Within r2SCAN and r2SCAN+rVV10, AgInSiSe4 [I-4] is found to have a largest linear electro-optic coefficient of 5.05 pm/V, a (n³r)_max of 95.5 pm/V and a max. EO figure of merit n³r/ε$_{r}$ (ε$_{r}$ parallel to the field) of 9.68 pm/V.